Calculated properties

With HSE06, we obtain for the Sc(Hf) defect in monoclinic hafnia (net charge +1, spin quantum number 1, approx. C1 local symmetry) (remark: a lower, rearranged state exists) a net unpaired spin on all hafnium atoms combined of -0.06 electrons, a net unpaired spin on all oxygen atoms combined of 2.07 electrons and a net unpaired spin on all scandium atoms combined of -0.02 electrons.

With r²SCAN on HSE06 geometries, we obtain for an Y(Hf)-W(Hf) pair in HZO (HfZrO4) (space group Pc) (polar orthorhombic polymorph, (001) planes occupied alternately by hafnium and zirconium, defect with net charge 0, electron spin 1/2 and symmetry close to C1) a net unpaired spin on all hafnium atoms combined of 0.01 electrons, a net unpaired spin on all oxygen atoms combined of 0.22 electrons, a net unpaired spin on all tungsten atoms combined of 0.72 electrons, a net unpaired spin on all yttrium atoms combined of 0.00 electrons and a net unpaired spin on all zirconium atoms combined of 0.04 electrons.

With PBEsol on HSE06 geometries, we obtain for a Si(Hf)-Si(Hf) pair in zircon-type hafnium silicate (net charge +2, spin quantum number 1, approx. C1 local symmetry) a net unpaired spin on all hafnium atoms combined of -0.02 electrons, a net unpaired spin on all oxygen atoms combined of 2.04 electrons and a net unpaired spin on all silicon atoms combined of -0.01 electrons.

Calculations on a V(O)-Hf(La) pair in A-lanthana (charge -3, spin 1, on the O site with 4 La at a mean 2.39 Å, about Cs symmetry) with PBEsol on HSE06 geometries (remark: the ground state is unsure) yield a net unpaired spin on all hafnium atoms combined of 0.13 electrons, a net unpaired spin on all lanthanum atoms combined of 1.30 electrons and a net unpaired spin on all oxygen atoms combined of 0.57 electrons.